## Cu2NiMn (I4/mmm), vanadium replacing manganese, on 1 of 9 sublattice sites
PBEsol results
DOS within ~0.4 eV of E_F: 0.538 states/eV per atom
spin polarisation in the vicinity of the Fermi level: -1.81 %
total spin moment per cell: 32.41 Bohr magnetons
highest spin moment of any atom: 3.444 Bohr magnetons